Q: What does r2SCAN give for a (11-20) slab of BaMoSbO₆ (No. 149) (8.1 Å thin film)?
A: The surface energy σ is 0.55 J/m^2.

Q: What does PBEsol give for a (11-20) slab of ordered In₀.₅Ga₀.₅As₀.₅Sb₀.₅ (No. 156) (6.5 Å thin film)?
A: The surface energy σ is 0.50 J/m^2.

Q: What does PBEsol give for a (100) slab of ordered Hf₀.₅Zr₀.₅Zn₂ (No. 71) (4.3 Å thin film)?
A: The surface energy σ is 1.66 J/m^2.

Task: estimate the N12 result for the (110) surface of MnPd4 (I4/m) (12.9 Å film) (remark: not the ground state; doubtful: it includes the strain energy of another functional's geometry).
Answer: surface energy σ 1.83 J/m^2

Q: What does r2SCAN+SOC give for a (11-20) slab of Hf₄AuSnN₂ (No. 187) (4.8 Å thin film) (remark: doubtful: it includes the strain energy of another functional's geometry)?
A: The surface energy σ is 1.75 J/m^2.

Task: estimate the r2SCAN+rVV10 result for the (100) surface of Pb4SnSe5 (C2/m) (18.6 Å film).
Answer: surface energy σ 0.52 J/m^2

Q: What does HSE06 give for a (110) slab of α-rubidium telluride (No. 62) (9.4 Å thin film)?
A: The surface energy σ is 0.17 J/m^2.

Task: estimate the r2SCAN result for a (110) slab of InNiGe (No. 216) (10.4 Å thin film).
Answer: surface energy σ 1.01 J/m^2